Simulation summary

HgCdS$_{2}$ [Pmc2$_{1}$, No. 26], (010) surface plane, 14.3 Å film by Stillinger-Weber (force field) → surface energy 0.58 J/m²
Ca2HgSn [Fm-3m], (110) surface, 10.7 Å film by rev-vdW-DF2 (remark: doubtful: it includes the strain energy of another functional's geometry) → surface energy 0.72 J/m²
silver aluminium diselenide [R-3m, No. 166], (10-10) surface plane, 4.3 Å film by DFT (r2SCAN) → surface energy 0.80 J/m²
Ga$_{2}$Pt$_{4}$HfY [P-6m2, No. 187], (11-20) surface plane, 6.4 Å film by HISS (remark: doubtful: it includes the strain energy of another functional's geometry) → surface energy 1.74 J/m²
ScCu4P2 [R-3m], (11-20) surface, 9.8 Å film by DFT (r2SCAN) → surface energy 1.23 J/m²
In$_{3}$AuTi$_{4}$ [P4/mmm, No. 123], (110) surface plane, 8.3 Å film by HISS (remark: doubtful: it includes the strain energy of another functional's geometry) → surface energy 1.53 J/m²
zircon-type lutetium vanadate [I4$_{1}$/amd, No. 141], (100) surface plane, 3.5 Å film by hybrid DFT (HSE06) → surface energy 0.67 J/m²
ScPd5Ag2 [I4/mmm], (100) surface, 6.0 Å film by WC (remark: doubtful: it includes the strain energy of another functional's geometry) → surface energy 1.72 J/m²
Ag$_{2}$Mg$_{4}$Sr [P4$_{2}$/mnm, No. 136], (001) surface plane, 6.8 Å film by DFT (r2SCAN) → surface energy 0.84 J/m²
BaAsF [Cmcm, No. 63], (001) surface plane, 8.7 Å film by DFT-PBEsol → surface energy 0.46 J/m²
YBa$_{2}$O$_{3}$F [P4/nmm, No. 129], (100) surface plane, 8.7 Å film by DFT-PBEsol → surface energy 0.61 J/m²
GaNi$_{2}$Sc$_{3}$ [P4/mmm, No. 123], (110) surface plane, 4.5 Å film by DFT (LDA) (remark: doubtful: it includes the strain energy of another functional's geometry) → surface energy 1.45 J/m²
CoSrSi [P4/nmm, No. 129], (100) surface plane, 5.8 Å film by r2SCAN+rVV10 → surface energy 1.32 J/m²
Fe$_{2}$YGe$_{2}$ [I4/mmm, No. 139], (100) surface plane, 3.9 Å film by DFT-PBEsol → surface energy 1.77 J/m²
GaInTi$_{4}$ [C2/m, No. 12], (100) surface plane, 13.5 Å film by r2SCAN+SOC → surface energy 2.34 J/m²
Ti3Mo2Pt [Cmmm], (010) surface, 6.6 Å film by r2SCAN+SOC (remark: doubtful: it includes the strain energy of another functional's geometry) → surface energy 2.27 J/m²
AlCdAgTe$_{3}$ [Cm, No. 8], (010) surface plane, 11.1 Å film by DFT (r2SCAN) → surface energy 0.26 J/m²
AlGa$_{2}$ScO$_{6}$ [C2/c, No. 15], (001) surface plane, 10.3 Å film by DFT (LDA) (remark: doubtful: it includes the strain energy of another functional's geometry) → surface energy 1.64 J/m²
SnGe$_{4}$Se$_{4}$Te [R3m, No. 160], (11-20) surface plane, 6.0 Å film by DFT (r2SCAN) → surface energy 0.33 J/m²
Zn$_{2}$RuZr$_{3}$ [P-3m1, No. 164], (10-10) surface plane, 12.0 Å film by DFT (r2SCAN) → surface energy 1.78 J/m²
MoZrHf [I4mm, No. 107], (100) surface plane, 5.0 Å film by MACE-MPA-0 (machine-learned potential) → surface energy 1.90 J/m²
Pt5Pd4 [Immm], (010) surface, 4.1 Å film by DFT-PBEsol → surface energy 2.35 J/m²
NiCu4 [I4/m], (110) surface, 4.0 Å film by DFT (LDA) (remark: doubtful: it includes the strain energy of another functional's geometry) → surface energy 2.23 J/m²
Ir$_{2}$Zr$_{2}$La [I4/mmm, No. 139], (100) surface plane, 9.0 Å film by hybrid DFT (HSE06) (remark: doubtful: it includes the strain energy of another functional's geometry) → surface energy 1.65 J/m²